{"compound": "Cu2GeSe3", "space_group": "Cmc21", "system": "(110) surface, 11.7 Å film", "method": "r2SCAN+D3(BJ)-ATM", "CBM depth below vacuum [eV]": 4.3}
{"compound": "SrGe₂P₂", "space_group": "R-3m", "system": "two-dimensional (2D) nanosheet, 1-layer slab", "method": "HISS", "remark": "doubtful: this k-mesh is coarse for a metal", "CBM depth below vacuum [eV]": 3.8}